- BaCs2H4 [I4/mmm]: TPSS V/N 30.1 A^3/atom
- ordered In0.5Al0.5As0.5Sb0.5 [Pmm2], under an applied pressure of 1 GPa: AM05 V/N 28.2 A^3/atom
- CGeSi6 [R3m], under an applied pressure of 15 GPa: r²SCAN V/N 16.1 A^3/atom
- AlLi2S2Se2Tl [C2]: HSE06 V/N 23.1 A^3/atom
- FeNi10Pt [C2/m], -1.6% strain applied along the [010] axis: HSE06 V/N 11.7 A^3/atom
- Ga3Al4P6Sb [R3m]: PBEsol V/N 21.4 A^3/atom
- Cd2O8Sn3 [C2/m], under an applied pressure of 1.5 GPa: vdW-DF2 V/N 15.1 A^3/atom
- GeInSb2 [R-3m]: r²SCAN V/N 26.1 A^3/atom